We ran PET-OMat-S (machine-learned potential) on BaLu2O4 (Fd-3m) and found that its softest optical mode frequency at q = 0 (negative if unstable) is 73.11 cm-1.
When AuYTe2 (R3m) (in the AgYTe2 lattice) is calculated with DFT-LDA, the computed band gap is 0.00 eV.